compound & system & theory & remark & TS N···Si distance (bond cleavage) [Å] & modulus of the imaginary harmonic frequency of the transition structure on a rigid slab [cm^-1] & net Bader charge on the adsorbate in the activated complex [e] & ΔZPE‡ (forward) [eV] \\
\hline
the reaction SiI2N(CH3)2* → N(CH3)2* + SiI2* on Si-terminated tetragonal MoSi2(112) & - & rev-vdW-DF2 & - & 2.60 & 53 & -0.67 & -0.04 \\
SiCl$_{2}$N(CH$_{3}$)$_{2}$* → N(CH$_{3}$)$_{2}$* + SiCl$_{2}$* on Si-terminated RhSi(011) (MnP type, lattice parameters b < a < c) & - & rev-vdW-DF2 & - & 2.57 & 176 & -0.31 & -0.05 \\
surface reaction SiFN(CH$_{3}$)$_{2}$_ads → N(CH$_{3}$)$_{2}$_ads + SiF_ads on TaSi$_{2}$(10$\bar{1}$2), Si termination & - & rev-vdW-DF2 & - & 2.52 & 98 & -0.82 & -0.04 \\
SiN(CH$_{3}$)$_{2}$* → N(CH$_{3}$)$_{2}$* + Si* step on the Si-terminated NiSi$_{2}$(111) slab & - & rev-vdW-DF2 & - & 2.68 & 127 & -0.37 & -0.03 \\
surface reaction SiIN(CH$_{3}$)$_{2}$* → N(CH$_{3}$)$_{2}$* + SiI* on the Si termination of TiSi(210) indexed with b < c < a & - & rev-vdW-DF2 & - & 2.83 & 89 & -0.76 & -0.06 \\
the reaction SiN(C(CH3)(NCH(CH3)2))(CH(CH3)2)* → iPr-amd* + Si* on Cu(111) & iPr-amd: N,N'-diisopropylacetamidinate & rev-vdW-DF2 & - & 2.79 & 61 & -0.09 & -0.07 \\
dissociation of SiHN(C(CH$_{3}$)(NCH$_{3}$))(CH$_{3}$)* into Me-amd* and SiH* on Ru(10$\bar{1}$5) & Me-amd: N,N'-dimethylacetamidinate & rev-vdW-DF2 & a lower path, on which other bonds change too, may exist & 2.59 & 281 & -0.34 & -0.06 \\
the reaction [CH3][N]1[SiH]2[N]([CH3])[C]12[CH3]* → cyclo[C(CH3)(NCH3)N(CH3)SiH]* on Ir(111) & - & rev-vdW-DF2 & it probably has a faster way to split; further bonds break past the saddle & 2.21 & 129 & 0.69 & 0.02 \\
surface reaction SiHN(CH$_{3}$)$_{2}$_ads → N(CH$_{3}$)$_{2}$_ads + SiH_ads on NbSi$_{2}$(10$\bar{1}$2), Si termination & - & rev-vdW-DF2 & the barrier may be too low, as DFT didn't follow the whole path & 2.49 & 92 & -0.75 & -0.04 \\
decomposition of adsorbed SiI$_{2}$N(C(CH$_{3}$)(NCH(CH$_{3}$)$_{2}$))(CH(CH$_{3}$)$_{2}$) to adsorbed N,N'-diisopropylacetamidinate and adsorbed SiI$_{2}$ on the silicon-terminated (111) surface of CoSi$_{2}$ & iPr-amd: N,N'-diisopropylacetamidinate & rev-vdW-DF2 & - & 2.38 & 101 & -0.47 & -0.04 \\
reaction SiHN(C(CH3)(NCH(CH3)2))(CH(CH3)2)* → iPr-amd* + SiH* on Ni/Si-terminated NiSi(010) (axes b < a < c) & iPr-amd: N,N'-diisopropylacetamidinate & rev-vdW-DF2 & - & 2.56 & 84 & -0.42 & -0.01 \\
dissociation of adsorbed SiCl$_{2}$N(CH$_{3}$)$_{2}$ into adsorbed N(CH$_{3}$)$_{2}$ and adsorbed SiCl$_{2}$ on the Ru/Si-terminated (110) surface of CsCl-type RuSi & - & rev-vdW-DF2 & - & 2.79 & 175 & -0.50 & -0.07 \\